crystal  method  remark  result
atomic I adsorbed on Si-terminated Mo3Si(110)  rev-vdW-DF2  -  nearest-neighbour I_ads–Si_surf distance 2.71 Å; nearest-neighbour I_ads–Mo_surf distance 2.95 Å
SiI3 adsorbed on Si-terminated CoSi2(111)  rev-vdW-DF2  some starts fell apart, so it may be short-lived  nearest-neighbour I_ads–Si_surf distance 3.09 Å; nearest-neighbour Si_ads–Co_surf distance 2.22 Å; nearest-neighbour distance from adsorbate Si to surface Si 2.90 Å; I–Si bond distance in the adsorbate 2.57 Å
cyclo[CH(SiI2)CHCHCHCH]/tetragonal MoSi2(112) (Si-terminated)  rev-vdW-DF2  the surface itself rearranges  nearest-neighbour I_ads–Si_surf distance 2.92 Å; nearest-neighbour Si_ads–Mo_surf distance 2.54 Å; nearest-neighbour distance from adsorbate Si to surface Si 2.78 Å; nearest-neighbour C_ads–Si_surf distance 1.95 Å; d_max(I-Si) within the adsorbate 2.64 Å; Si–C bond distance in the adsorbate 1.92 Å